DFT-PBEsol predicts that a (11-20)-oriented surface of Al-Cu compound AlCu [No. 187] (6.9 Å film) has an average DOS within approximately ±0.2 eV of the Fermi level of 0.353 states/eV per atom. DFT-PBE gives a (1 1 0)-oriented surface of CsCl-type RuTi (13.1 Å film) an average DOS within approximately ±0.2 eV of the Fermi level of 0.639 states/eV per atom.